Computed values

P63/mmc Sr(10-11) on I4/mmm Ba2ZnN2(001) | r2SCAN+rVV10 with HSE06 band edges (remark: this method failed a lab check: a barrier's change between two metals on one substrate) | E_c − E_F at the interface: 0.142 eV | E_F − E_v at the interface: 1.04 eV
thortveitite-type Ca2As2O7 (space group C2/m) | DFT (r2SCAN) | atomic volume: 14 Å³ per atom